crystal; space group; case; measured; theory; remark; result
Ir2NiSn; P4/mmm, no. 123; -; -; DFT-PBEsol; -; lowest optical phonon at the zone centre (negative if imaginary) 93.17 cm⁻¹
zinc-blende cadmium selenide; -; -; density 5.74 g/cm³ (zincblende, 300 K), a = 6.05 Å (sphalerite, 298 K); DFT (r2SCAN); -; "density 5.496 g/cm³; mean distance to the nearest neighbour 2.658 Å; lattice constant a 6.138 Å; mean distance from the Se site to its 4 nearest neighbours 2.658 Å"
C17H10N5O8Se4; P-1, no. 2; same cell size and shape as C17H10N5O8S4; -; HSE12s; -; "theoretical smallest direct gap 1.027 eV; hole mass (harmonic mean over directions) 1.705 m_e"
ordered Ba0.5Sr1.5Cd2Bi2S; Amm2, no. 38; P = 1.5 GPa; -; optPBE-vdW; doubtful; density of states within about 0.4 eV of the Fermi level 0.374 states/eV per atom
LaCuZnGe2; I-4m2; -; -; DFT (r2SCAN); -; volume 18.8 Å³ per atom
Hf3NbFe4; P4/mmm; -; -; DFT-PBEsol; without LO-TO splitting; highest zone-center phonon frequency 250 cm⁻¹
CaGe2S3; P-3m1, no. 164; -; -; HISS; -; volume 21.1 Å³ per atom
mercury indium sulfide; I-4, no. 82; -; -; SevenNet-0+D3(BJ) (machine-learned potential); -; "elastic constant C44 20.38 GPa; Poisson's ratio (Hill average) 0.326; longitudinal speed of sound in a polycrystal 3.077 km/s; transverse speed of sound in a polycrystal 1.563 km/s; elastic Debye temperature 177.2 K"
Ag9Cu; P4/m, no. 83; +3% biaxial strain parallel to (100); -; GFN1-xTB (tight binding); -; volume 18.7 Å³ per atom
C4H6Cl10Si4; P-1, no. 2; P = 4 GPa; -; rVV10; -; lowest optical phonon at the zone centre (negative if imaginary) 71.64 cm⁻¹
Ga2Al2NP3; P3m1, no. 156; ε = +3% along [0001], all other strain components zero; -; hybrid DFT (HSE06); -; theoretical band gap 0.66 eV
ordered AcY2O4I0.5Br0.5; I4/mmm, no. 139; -; -; DFT (r2SCAN); -; volume 19.5 Å³ per atom